Simulation summary

BEEF-vdW run on NiCu3 in Pmmn (remark: doubtful: it includes the strain energy of another functional's geometry) finished: E_form = 0.04 eV per atom
MACE-MPA-0 (machine-learned potential) run on VB₃ in C2/m, monoclinic finished: E_form = -0.47 eV per atom
RPA@r2SCAN run on V₃Te in Pm3̄n, cubic finished: E_form = -0.20 eV per atom
DFT-PBEsol run on Ti₃Pd₃GeSi₂ in Imm2, orthorhombic finished: E_form = -0.69 eV per atom
DFT-PBEsol run on Ba₄NiPt₇P₁₂ in P1̄, triclinic finished: E_form = -0.90 eV per atom
vdW-DF-C09 run on Tl₂LiAgBr₂Cl₂ in Pmm2, orthorhombic finished: E_form = -1.20 eV per atom
MACE-MPA-0 (machine-learned potential) run on Y₃Pt₂AgIn₃ in P6̄2m, hexagonal finished: E_form = -0.84 eV per atom
DFT-PBEsol run on Bi₂LaAlO₆ in R3, rhombohedral finished: E_form = -2.19 eV per atom
DFT (r2SCAN) run on Au5BiS4 in P-1 finished: E_form = -0.11 eV per atom
SG4 run on Nb₃Ti₅C₈ in R3m, rhombohedral (remark: doubtful: it includes the strain energy of another functional's geometry) finished: E_form = -0.81 eV per atom
hybrid DFT (HSE06) run on Ta₅Nb₃N₈ in Amm2, orthorhombic finished: E_form = -1.23 eV per atom
MACE-MPA-0 (machine-learned potential) run on SrGaBi in Pnma finished: E_form = -0.56 eV per atom
DFT (r2SCAN) run on Sc₆Fe₃Zn₃B₂C in C2/m, monoclinic finished: E_form = -0.27 eV per atom
hybrid DFT (HSE06) run on CsKH2Br4 in I422 finished: E_form = -1.14 eV per atom
r2SCAN+rVV10 run on HCdOF in Pmn21 finished: E_form = -1.71 eV per atom
AM05 run on SrCaCo₄Ga₄ in F222, orthorhombic (remark: doubtful: it includes the strain energy of another functional's geometry) finished: E_form = -0.19 eV per atom
DFT-PBEsol run on FrAgSnCl₅F in P1, triclinic finished: E_form = -1.34 eV per atom
DFT (LDA) run on Sr₂MgSn in Fm3̄m, cubic (remark: doubtful: it includes the strain energy of another functional's geometry) finished: E_form = -0.45 eV per atom
DFT-PBEsol run on Ba₂SrWO₆ in C2/m, monoclinic finished: E_form = -2.83 eV per atom
PET-OMat-S (machine-learned potential) run on MoWCoNi₄Cu in I4mm, tetragonal finished: E_form = 0.17 eV per atom
optPBE-vdW run on Ti3SnO in Cmcm (remark: doubtful: it includes the strain energy of another functional's geometry) finished: E_form = -1.28 eV per atom
DFT-PBEsol run on Ba₂MgBi₂ in Ibam, orthorhombic finished: E_form = -0.84 eV per atom
DFT (LDA) run on Hf₂Zr₂Ti₃N₇ in R3m, rhombohedral (remark: doubtful: it includes the strain energy of another functional's geometry) finished: E_form = -2.37 eV per atom
DFT-PBEsol run on Ta₂Ti₃Pt₃ in Cmmm, orthorhombic finished: E_form = -0.62 eV per atom
MACE-MPA-0 (machine-learned potential) run on MnCo₃B₂ in Fmm2, orthorhombic finished: E_form = -0.29 eV per atom
DFT (r2SCAN) run on Rb₂IrO₂F₄ in C2/m, monoclinic finished: E_form = -1.99 eV per atom
TPSS run on NaLiBe₂As₂ in P3̄m1, trigonal (remark: doubtful: it includes the strain energy of another functional's geometry) finished: E_form = -0.45 eV per atom
r2SCAN+D3(BJ) run on HfTiSnSe₂S₄ in Cm, monoclinic finished: E_form = -1.24 eV per atom
PET-OMAD-S (machine-learned potential) run on Ca₄ZnCdN₄ in Cmmm, orthorhombic finished: E_form = -0.72 eV per atom
MACE-MPA-0 (machine-learned potential) run on K₂TeSe₃ in P2₁/c, monoclinic finished: E_form = -0.73 eV per atom
DFT (r2SCAN) run on Hg3ZnS4 in Cm finished: E_form = -0.40 eV per atom
PET-OMAD-S (machine-learned potential) run on Ta₃NbS₁₀ in P1, triclinic finished: E_form = -0.78 eV per atom